Formula; Space group; Case; Method; Remark; Voronoi spin population of the atom [electrons]
zinc-blende SiGe; F-43m; Sn on Ge's site next to a vacancy of Si, an ordered alloy, charge -1, spin 1/2, about Cs symmetry, nucleus: Sn with 3 Si at 2.73 Å and 3 Ge at 2.94 to 3.02 Å, part of the defect, 3.02 Å from the atom with the most spin; DD-PBE0 on HSE06 geometries; sensitive to the k-mesh; 0.006